DFT results

| Formula | Case | Theory | Remark | Stable charge state q for all Fermi levels in the gap of the WSe<sub>2</sub> monolayer [e] |
|---|---|---|---|---|
| interstitial H near the interface of amorphous HfO2 on monolayer WSe2 | 0.4 Å into the monolayer WSe2 from interface 2, bonded to 1 O at charge +1, bonded to 1 Hf at charge -1 | HISS | one site in one model; shallow levels aren't counted; its depth differs with its charge | 1 |
| an O vacancy near the interface of amorphous Al2O3 on monolayer WSe2 | 4.1 Å into the amorphous Al2O3 from interface 1, at a site bonded to 4 Al | r2SCAN+rVV10 | one site in one model; shallow levels aren't counted; includes a wider rearrangement of the stack; a lower structure may be missing | 2 |